Calculated properties

Within r2SCAN on r2SCAN+rVV10 geometries, a Cl atom (bonded to Ta; accepting an H bond from O; one of 3 alike) of intact adsorbed TaCl5 on amorphous HfO2 with 6.7 OH per nm² (coverage 0.84 per nm²) (remark: one small patch, and a learned potential made the glass; a bond of the surface opens) is found to have a Bader atomic charge q(Cl) in the electronic ground state of -0.62 e, a final-state Bader charge of Cl, including the core-hole charge of 0.06 e, a Bader electrons gained by the adsorbate upon core-hole creation (overestimates the charge transfer) of 0.13 and a range of initial-state Cl 2p3/2 core-level shifts among like atoms (max − min) of 0.24 eV. A surface Cl atom (bonded to Al of the adsorbate; 2.5 Å above the adsorbate-free surface's top heavy atom) beside reacted AlMe2(OiPr) (split into C4H10AlClO (with Cl from the slab, with no bond to the surface) and CH3 (on Si)) on Cl–Si(100)(2×1) with one Si–Cl bond per dimer atom (adsorbate coverage of 0.85 per nm²) was studied in r2SCAN on r2SCAN+rVV10 geometries (remark: other products may be lower), where its Bader atomic charge q(Cl) in the electronic ground state equals -0.82 e and its final-state Bader charge of Cl, including the core-hole charge equals 0.01 e. Within r2SCAN on r2SCAN+rVV10 geometries, a Cl atom (bonded to Al, and to Si of the surface; one of 2 alike) of intact adsorbed AlCl3 on pristine (0001) facet of β-phase Si₃N₄ (adsorbate coverage of 0.67 per nm²) (remark: the surface is metastable, as it has a lower form; at best metastable, as a reacted form is lower) is found to have a Bader atomic charge q(Cl) in the electronic ground state of -0.77 e, a final-state Bader charge of Cl, including the core-hole charge of -0.03 e, a Bader electrons gained by the adsorbate upon core-hole creation (overestimates the charge transfer) of 0.22 and a range of initial-state Cl 2p3/2 core-level shifts among like atoms (max − min) of 0.10 eV. A Cl atom (in Cl2Si; bonded to Si; one of 2 alike) of the adsorbed product of the step O-H* + O-SiCl3* → (O)2SiCl2* + HCl (earlier: SiCl4 binds at O-H and loses Cl as HCl) on amorphous SiO2 with 4.1 OH per nm² (coverage 0.69 per nm²) was studied in r2SCAN on r2SCAN+rVV10 geometries (remark: one small patch, and a learned potential made the glass; the surface is metastable, as it has a lower form; the product may have lower forms), where its Bader atomic charge q(Cl) in the electronic ground state equals -0.73 e, its final-state Bader charge of Cl, including the core-hole charge equals 0.06 e, its Bader electrons gained by the adsorbate upon core-hole creation (overestimates the charge transfer) equals 0.15 and its range of initial-state Cl 2p3/2 core-level shifts among like atoms (max − min) equals 0.32 eV.